DFT results

Q: What does a mean-field microkinetic model on rev-vdW-DF2 (worse than guessing on published processes) give for an AB-type thermal ALD process (A = [RhCl(CO)$_{2}$]2, B = SiH$_{2}$I$_{2}$) for RhSi on Si-terminated RhSi(011) in the MnP structure (lattice constants b < a < c) (doses: 10 Pa for 2 s then 100 Pa for 10 s, with 5 s purges) (remark: this model missed its lab check; growth from the precursor alone may be false; the model has no sink for the precursor's carbon, so any that stays limits growth; saturation is unsure, as dense layers rebuild the surface; by-products leave only because the model's crowding weakens their binding; self-limited growth; the amount may depend on the film's assumed reach)?
A: The net number of Rh atoms deposited per unit area per cycle at 300 °C is 6.4 atoms/nm² and the net number of Si atoms deposited per unit area per cycle at 300 °C is 4.6 atoms/nm².

Task: estimate the a mean-field microkinetic model on r²SCAN+rVV10//rev-vdW-DF2 (worse than guessing on published processes) result for thermal ALD of Rh on Rh(111) from RhH(PF3)4, then NH3, then H2 (doses: 10 Pa for 2 s then 100 Pa for 10 s then 100 Pa for 10 s, with 5 s purges) (remark: this model missed its lab check; the slab's lower magnetic state isn't used; unlimited, CVD-like growth from an endless supply of gas, with solid Rh2P favoured; not yet steady).
Answer: net number of Rh atoms deposited per unit area per cycle at 100 °C 1.8 atoms/nm²